Compound, Space group, Functional, Remark, ω_max(Γ) [cm-1]
Ti2PbSrO6, "Fm-3m, no. 225", SevenNet-l3i5 (machine-learned potential), without LO-TO splitting, 790